Calculated properties

Crystal	Case	Method	Magnetic moment within the SiCl's atomic spheres (at 4.97 fs) [μB]	Magnetic moment within the SiCl's atomic spheres (at 10.02 fs) [μB]	Magnetic moment within the SiCl's atomic spheres (at 15.19 fs) [μB]	Magnetic moment within the SiCl's atomic spheres (at 21.38 fs) [μB]	Magnetic moment within the SiCl's atomic spheres (at 27.75 fs) [μB]	Magnetic moment within the SiCl's atomic spheres (at 33.41 fs) [μB]
SiO2(101) (α-cristobalite) with a surface Cl density of 4.9 nm⁻²	recoil ejection of SiCl from the surface, single 39.05 eV recoil event, entire SiCl fragment knocked perpendicularly away from the surface, initially held by 3 Si–O bonds with its Si atom 1.88 Å lower than the highest atom, lateral cell area 1.63 nm², 0 K	r2SCAN molecular dynamics	0.00	0.00	0.36	0.15	0.01	0.00